Calculated properties

When CaZn3Cu2 (Cmmm) is calculated with MACE-MPA-0 (machine-learned potential), the GH is 33.94 GPa, the modulus of elasticity (Hill average) is 86.73 GPa, the maximum zone-centre vibrational frequency of the computational cell is 207.1 1/cm, the energy of mixing ΔE_mix (reference states: CaCu5 and CaZn5, both in space group P6/mmm) is -27.31 meV per atom, the Poisson's ratio (Hill) is 0.278 and the polycrystalline P-wave velocity is 4.291 km s⁻¹.